Computed values

Al/Ta co-doped tetragonal Hf$_{0.5}$Zr$_{0.5}$O$_{2}$ (P42/nmc) with 6.25% Al and 6.25% Ta on the cation sites, epitaxially strained to the (001) plane of the polar phase at +2% biaxial strain, in its own lowest-energy orientation, single Hf$_{14}$Zr$_{14}$Al$_{2}$Ta$_{2}$O$_{64}$ SQS
functional: GGA-PBEsol
remark: the same calculation in r2SCAN+rVV10 missed its lab check; the tetragonal cell is distorted, and is tetragonal only on average
tr(ε^S)/3 (static, relative): 25.9
zero-frequency out-of-plane permittivity, strain-clamped, with in-plane fourfold axis: 30.2
lowest principal static dielectric constant at constant strain: 18.1
intermediate principal clamped static permittivity ε^S: 26.9
largest principal static dielectric constant at fixed strain: 32.8

bare Cu2O(111), ordered monolayer of the thiol C6HF5S (R-SH → RS* + H*, R = pentafluorophenyl, H* on a surface anion), 3.23 molecules per nm², 2 per cell
functional: rev-vdW-DF2
remark: this kind of calculation missed its lab check; such tilts were far too large; a non-stoichiometric surface may be more stable; the molecules pull a cation off the surface, and may etch it
average tail tilt angle from the surface normal: 46 deg

AlH$_{3}$Cl adsorbed on the Al-terminated Al$_{3}$Ta(110) surface
functional: RPBE//rev-vdW-DF2
remark: the same calculation in rev-vdW-DF2 missed its lab check
formation energy referenced to solid Al and gas-phase HCl and H$_{2}$: -1.72 eV

TiN(111) covered by 2/3 ML O + 1/3 ML OH, both on the N sites that continue the bulk lattice, N atom (bonded to O, and to 3 Ti of the surface) of intact adsorbed NO, surface coverage 1.08 nm⁻²
functional: r2SCAN ΔSCF on r2SCAN+rVV10 geometries
remark: its lab check passed, but had no case like this; an idealized termination; a bond of the surface opens
N 1s BE (vs. E$_{F}$, one-point calibration to experiment): 397.60 eV
N 1s BE shift from the substrate signal: 0.38 eV
N 1s core-level shift excluding final-state screening, relative to the same line of the substrate: 0.10 eV
final-state term of ΔE$_{B}$(N 1s) relative to the substrate peak: 0.28 eV

YPd$_{2}$Si (Pnma), r2SCAN-optimized geometry, lattice parameters a > b > c
functional: HSE06 + Boltzmann transport with a constant mean free path
remark: the same calculation in r2SCAN missed its lab check; so anisotropic that a polycrystal's value can lie far from the mean
ordinary R$_{H}$ at 295 K (H ∥ a, low-field limit, negative if electron-like): -3.66 ×10⁻¹⁰ m³/C
ordinary R$_{H}$ at 295 K (H ∥ b, low-field limit, negative if electron-like): 2.88 ×10⁻¹⁰ m³/C
ordinary Hall coefficient R$_{0}$ in the low-field limit (T = 295 K, H ∥ c, negative for electrons): -8.32 ×10⁻¹⁰ m³/C
direction-averaged ordinary low-field Hall coefficient R$_{H}$ at 295 K (negative for electrons): -3.03 ×10⁻¹⁰ m³/C

HfZrO4 (Pc), vacancy of O, polar orthorhombic phase, Hf and Zr in alternate (001) planes, charge +1, spin 1/2, on the O site with 1 Hf and 2 Zr at a mean 2.11 Å, about C1 symmetry, nucleus: Zr with 6 O at 2.10 to 2.22 Å, with the most spin
functional: r2SCAN on HSE06 geometries
remark: the isotropic part is numerically unsure by about 3 MHz; the isotropic part lacks core polarization; in a test radical the isotropic part was over 25% off the all-electron value
isotropic hyperfine parameter a for zirconium-91: -115 MHz

hydroxylated α-cristobalite SiO$_{2}$(101) (single silanols, 4.9 OH/nm²), reaction O-AlEt2* + NH2 → O-AlEt(CH2CH2)* + NH3 (hydrogen abstraction by a radical; following O-H* + AlEt3 → O-AlEt2* + C2H6; the grafted Al is bonded to one O and one OH of the surface), cell area 1.63 nm²
functional: transition-state theory on HSE06-D3(BJ)//r2SCAN+rVV10
remark: not checked against measurements; depends by tenths of an eV on whether the radical is hydrogen-bonded; depends on whether the radical takes a hydrogen bond
log10(k/s⁻¹) from the adsorbed state at 300 °C: 8.7
log10(k/s⁻¹) from the adsorbed state at 400 °C: 9.1

ordered In$_{0.125}$Al$_{0.875}$N (Cm), Ge dopant on an Al site, chemically ordered alloy, 4b site, 4 N neighbors, mean bond length 1.89 Å
functional: r²SCAN
unpaired electron number in the q = +1 state: 0.0
unpaired electron number in the q = 0 state: 1

Heusler YAg$_{2}$In, crystal structure from r2SCAN
functional: LAK
ρ₀λ product (constant mean free path approximation): 18.1 ×10⁻¹⁶ Ω m²

CH$_{3}$CH(CH$_{3}$)CH(CH$_{3}$)CH$_{3}$(a) → CH$_{3}$CH(CH$_{3}$)C(CH$_{3}$)CH$_{3}$(a) + H(a) on the Ru(10-15) facet
functional: r2SCAN+rVV10//rev-vdW-DF2
remark: not checked against measurements
reaction energy relative to isolated adsorbed species, without coadsorbate interactions: -0.37 eV

amorphous InGaZnO4, Zn atom (bonded to 5 O; 2.49 Å from the defect) at interstitial H (charge -1; as a hydroxyl; nearest metals Zn at 2.4 Å, Zn at 2.5 Å, Ga at 2.5 Å, Ga at 2.5 Å and In at 2.8 Å)
functional: HSE06 on r2SCAN geometries
remark: such values missed their lab check; a learned potential made the glass; metals trap two of the electrons, and in HSE06 such forms are almost never as stable as charge +1
QCC C_Q for Zn-67: -17.4 MHz

corundum-type gallium oxide, Y dopant on a Ga site, charge state 0, defect concentration 1×10²⁰ cm⁻³, orientational average
functional: PBEsol (partly with r2SCAN force constants) + T-matrix and Boltzmann transport
remark: the same calculation in r2SCAN missed its lab check
relative lowering of the 300 K lattice thermal conductivity: 12 %
1/κ$_{defective}$ − 1/κ$_{pristine}$ at 300 K: 8.8 m K/kW

regular O atom near the interface of amorphous Al2O3 on β-Ga2O3(-201), 5.4 Å into the amorphous Al2O3 from interface 2, total charge +1, reaction: O-H → H on another O, sought towards the channel's middle
functional: HISS
remark: one path at one site in one model; the reactants have a lower arrangement; the products have a lower arrangement; not checked against measurements
E$_{FS}$ − E$_{IS}$: 0.51 eV

a-InZnO (In:Zn = 1:1), O atom (bonded to 4 In; 2.57 Å from the defect) at an O vacancy holding one H (charge +1; as H on metal; the missing O was bonded to 3 In and 1 Zn; nearest metals Zn at 2.0 Å, In at 2.2 Å, In at 2.2 Å, In at 2.7 Å and Zn at 3.3 Å)
functional: LAK on r2SCAN geometries
remark: such values missed their lab check; a learned potential made the glass
¹⁷O C_Q: 2.49 MHz

interstitially incorporated Ta in amorphous TiN, starting positions at the largest voids, after relaxation, mean over sites
functional: PBEsol on r2SCAN geometries
remark: not checked against measurements; a learned potential made the glass
formation energy with μ_Ta = E(bulk Ta): -0.58 eV

gas-phase reaction AsH2(NHMe) → AsH2 + NHMe
functional: r2SCAN-D4//PBE0-D3(BJ)
remark: not checked against measurements
bond-breaking enthalpy at 298 K: 226.3 kJ mol⁻¹